At the SG4 level, a (001) slab of tantalum nickel boride (TaNiB) (Cmcm, #63) (4.6 Å thin film) shows a surface energy of 3.6 J/m².
At the DFT (PBEsol) level, a neutral Cu vacancy (next to 8 Au and 6 Cu) in Au5Cu4Al (P4/mmm) (40-atom cell) shows a density of states within about 0.4 eV of the Fermi level of 0.296 states/eV per atom.
According to DFT (PBEsol), the (100) surface of MgBeSn2As4 (I-4) (14.4 Å film) has a surface energy of 0.8 J/m².
At the DFT (PBEsol) level, ordered In₀.₅Al₀.₅P₀.₅Sb₀.₅ (Cc, #9) shows a bulk modulus of 61 GPa.
At the PET-OMat-S (machine-learned potential) level, a (110) slab of potassium manganese mercury chloride (K₂MnHgCl₆) (P1̄, #2) (7.2 Å thin film) (remark: not the ground state) shows a surface energy of 0.0 J/m².
At the HSE06 hybrid DFT level, a BaZnOS(110) slab (Pca2₁, #29) (10.2 Å thin film) shows a mean distance to the nearest neighbour of 2.213 Å, a distance between the film's outermost nuclei of 8.817 Å and a shortest distance between two atoms of 1.901 Å.
At the GFN1-xTB (tight binding) level, a neutral Mo_Nb center (site 2 of 2) in tantalum niobium molybdenum sulfide (TaNb₂MoS₈) (Pmm2, #25) (supercell of 24 atoms) shows a density of states within about 0.4 eV of the Fermi level of 0.631 states/eV per atom.
At the HSE06 hybrid DFT level, an intermetallic FeZn₂(001) slab (Cmcm, #63) (12.6 Å thin film) (remark: doubtful: it includes the strain energy of another functional's geometry) shows a surface energy of 1.1 J/m².